## Rh3Zn2Zr (#164), neutral Zn on the Zr site, 36-atom supercell, referenced to the pure elements
PET-OMat-S (machine-learned potential) results
defect formation energy: 1.43 eV